| formula | space group | functional | remark | formation energy [eV per atom] |
|---|---|---|---|---|
| orthorhombic ScYN2 | Pmmn | DFT-r2SCAN | - | -2.03 |
| trigonal HfZrS3Te | P3m1 | optB88-vdW | - | -1.61 |
| hexagonal ZrPtIn | P63/mmc | DFT (LDA) | doubtful: it includes the strain energy of another functional's geometry | -0.78 |
| CrAu2 | Fmmm | DFT-PBEsol | - | 0.08 |
| monoclinic Ba6Bi3IBr2 | C2/m | DFT-PBEsol | - | -1.48 |
| tetragonal GeTa2C2Sn | I-4m2 | PET-OMat-S (machine-learned potential) | - | 0.63 |
| hexagonal Nb4VC2N3 | P-6m2 | DFT-r2SCAN | - | -0.89 |
| tetragonal AgGa4AlSe8 | P-42m | SevenNet-l3i5+D3(BJ) (machine-learned potential) | - | -0.57 |
| rhombohedral MgPt3O8 | R-3m | r2SCAN+D3(BJ)-ATM | - | -0.85 |
| tetragonal In7PSb6 | I-4m2 | DFT-HSE06 | doubtful: it includes the strain energy of another functional's geometry | -0.22 |
| trigonal Sc2O2Se | P-3m1 | DFT-PBEsol | - | -3.03 |
| tetragonal ordered AlAs0.8Sb0.2 | I-4 | MS0 | doubtful: it includes the strain energy of another functional's geometry | -0.55 |
| YRh2NiB | P4/mmm | MACE-MPA-0 (machine-learned potential) | - | -0.70 |
| hexagonal ZrWSi | P-62m | DFT (LDA) | - | -0.59 |
| monoclinic ordered ZrS1.25Se0.75 | Pm | rVV10 | - | -1.56 |
| hexagonal TaPdCu | P-6m2 | r2SCAN+rVV10 | - | -0.16 |
| cubic Y3Al | Pm-3m | DFT-r2SCAN | - | -0.20 |
| tetragonal YGaAs2 | P-4m2 | DFT-PBEsol | - | -0.48 |
| SnGe2STe2 | P3m1 | rSCAN | doubtful: it includes the strain energy of another functional's geometry | -0.15 |
| rhombohedral Y6NbS12 | R-3 | DFT-r2SCAN | - | -2.03 |
| CaMgPtGe2 | I-4m2 | SOGGA11 | - | -0.77 |
| monoclinic TaB2F8 | C2/m | r2SCAN+D3(BJ) | - | -2.50 |
| cubic Li2ZnSi | F-43m | RPA@r2SCAN | - | -0.27 |
| cubic Hf3NbCN3 | Pm-3m | AM05 | - | -1.63 |